First-principles data

## BaRh [R3̄m]
r2SCAN+rVV10 results
magnetic moment per atom: 0.36 μ_B/atom